Simulation summary

InGaZnO4 in a low-density amorphous state at 5.24 g/cm³, O atom (bonded to 2 In and 1 Ga; 2.89 Å from the defect) at interstitial H (charge -1; as H on metal; nearest metals Zn at 1.6 Å, Zn at 1.7 Å, Ga at 2.7 Å, Zn at 3.1 Å and In at 3.1 Å); r2SCAN (remark: not checked against measurements; a learned potential made the glass; usually not the lowest form at this charge; without the cell's charged background, about 0.2 eV higher per unit of positive charge; with the core hole its sign may differ); initial-state O 1s binding-energy shift (relative to its element's mean in the defect-free film) -0.09 eV; initial-state O 1s binding-energy shift (relative to the same atom without the defect) -0.09 eV